First-principles data

Calculations on rhombohedral ordered Cd0.8Zn0.2Te [R3m] (temperature: 600, bands: hse06, doping: 21) with Boltzmann transport at a constant relaxation time (r2SCAN's bands fitted to HSE06's, without spin-orbit coupling) yield a (S²σ)_max for electron doping (CRTA, τ = 10 fs, T = 600 K) of 3.5 μW/(cm K²), a best-axis power factor S²σ at optimal electron doping at 600 K for a relaxation time of 10 fs of 3.9 μW/(cm K²), a thermoelectric power factor (PF) anisotropy ratio, best/worst axis, with electron doping optimized for the best axis (T = 600 K) of 1.5, a Seebeck coefficient at 600 K and a hole concentration of 10²¹ cm⁻³ in the constant relaxation time approximation of 86.8 uV/K, a hole conductivity effective mass at p = 10²¹ cm⁻³ and 600 K of 0.84 m_0 and a p-type Fermi surface complexity factor Nv*K* (10²¹ cm⁻³, 600 K) of 2.4.

Calculations on trigonal CdSe [P3_221] with Boltzmann transport at a constant relaxation time (r2SCAN's bands fitted to HSE06's, with spin-orbit coupling) yield a (S²σ)_max for electron doping (CRTA, τ = 10 fs, T = 600 K) of 3.7 μW/(cm K²), a best-axis power factor S²σ at optimal electron doping at 600 K for a relaxation time of 10 fs of 3.8 μW/(cm K²), a maximum p-type power factor at 600 K (τ = 10 fs) of 49.7 μW/(cm K²), a maximum p-type power factor along the best axis at 600 K (τ = 10 fs) of 69.3 μW/(cm K²), a hole conductivity effective mass at p = 10²¹ cm⁻³ and 600 K of 1.00 m_0 and a Seebeck coefficient at 600 K and a hole concentration of 10²¹ cm⁻³ in the constant relaxation time approximation of 132.4 uV/K.

With Boltzmann transport at a constant relaxation time (r2SCAN's bands fitted to HSE06's, with spin-orbit coupling), we obtain for rutile SnO2 [P4_2/mnm] a (S²σ)_max for electron doping (CRTA, τ = 10 fs, T = 600 K) of 5.5 μW/(cm K²), a best-axis power factor S²σ at optimal electron doping at 600 K for a relaxation time of 10 fs of 6.3 μW/(cm K²), a maximum p-type power factor at 600 K (τ = 10 fs) of 13.9 μW/(cm K²), a maximum p-type power factor along the best axis at 600 K (τ = 10 fs) of 15.4 μW/(cm K²), a hole conductivity effective mass at p = 10²¹ cm⁻³ and 600 K of 2.17 m_0 and a Seebeck coefficient at 600 K and a hole concentration of 10²¹ cm⁻³ in the constant relaxation time approximation of 103 uV/K.